With PET-OMat-S (machine-learned potential), we obtain for Li3CeBi2 (space group P-3m1) (-1.5% biaxial strain in the (10-10) plane) a softest optical mode frequency at q = 0 (negative if unstable) of 62.45 1/cm.
With r2SCAN0, we obtain for CuScSe₂ (space group Pmm2, #25) (at 0.5 gigapascals) a calculated band gap of 3.1 eV.
With PET-OMat-S (machine-learned potential), we obtain for BeCd₄SeTe₄ (space group Imm2, #44) a VRH shear modulus G of 15.44 GPa, a Hill Young's modulus E_H of 41.00 GPa, a Hill-averaged Poisson ratio of 0.328, a polycrystalline longitudinal elastic wave velocity v_l of 3.325 km/s, a transverse elastic wave velocity in the polycrystal of 1.683 km/s and a Debye temperature derived from elastic moduli of 177.1 K.
With r²SCAN, we obtain for Ba₂ScO₃F (space group P4/nmm, #129) (fixed Ba₂YO₃F cell) a softest optical mode frequency at q = 0 (negative if unstable) of 40.18 1/cm, a direction-averaged optical dielectric constant of 3.496, an isotropically averaged refractive index n(λ → ∞) of 1.870 and a Δn (n_e − n_o) of -0.057.
With PBEsol, we obtain for Rb2SiSe3 (space group P-1) a directional harmonic mean hole mass ⟨1/m_h*⟩⁻¹ of 1.596 m_e, a VRH shear modulus G of 5.27 GPa, a Hill Young's modulus E_H of 14.08 GPa, a max. Γ phonon freq. (computed cell) of 461.0 1/cm, a Hill-averaged Poisson ratio of 0.337 and a polycrystalline longitudinal elastic wave velocity v_l of 2.420 km/s.
With PBEsol+SOC, we obtain for Co₃InN (space group Pm-3m, #221) a DOS within ~0.4 eV of E_F of 0.818 states/eV per atom, a largest on-site spin moment of 0.890 μ_B and a magnitude of the largest atomic orbital magnetic moment of 0.043 μ_B.
With PBEsol, we obtain for GaAlAsSb (space group Pmm2, #25) ((001) plane strained biaxially by -1.5%, remaining dimensions unchanged) a strain-induced change in total energy of 5.344 meV per atom and an avg. in-plane stress (+ = tension) of -2.200 GPa.
Calculations on GaAl₄As₂Bi₃ (space group I-4m2, #119) with TM yield a volume per atom of 28 A^3/atom.
Calculations on CsAuSe₃ (space group C2/c, #15) (sheared by +2.4% between the [001] and [010] axes) with PBEsol yield a strain-induced change in total energy of 0.243 meV per atom and a τ of 0.108 GPa.
With r2SCAN-L, we obtain for MoVAl₆ (space group P4/mmm, #123) a DOS within ~0.2 eV of E_F of 0.489 states/eV per atom.
With HSE06, we obtain for Zn₂SnTe₄ (space group I-4, #82) a K_0 of 29 GPa.
Calculations on In₃Al₄SbAs₆ (space group Cm, #8) with LDA (remark: doubtful: the gap is so narrow that the bands may be inverted) yield a CBM effective mass of 0.04 m_e.
Calculations on Cd₂Ge₂AsP₃ (space group C2, #5) (-2% [100] uniaxial strain) with vdW-DF-cx yield a strain-induced change in total energy of 1.954 meV per atom and an axial stress under uniaxial loading (tensile positive) of -1.336 GPa.
With PET-OMAD-S (machine-learned potential), we obtain for CaSnS₂ (space group P4/mmm, #123) a softest optical mode frequency at q = 0 (negative if unstable) of 51.63 1/cm.
Calculations on CdZn₄Se₄Te (space group Imm2, #44) with PBEsol (remark: without LO-TO splitting) yield a highest optical phonon frequency at Γ of 227 1/cm.
With LC-ωPBE, we obtain for Li₄H₂O₂BrCl (space group Pm, #6) a calculated band gap of 10.5 eV.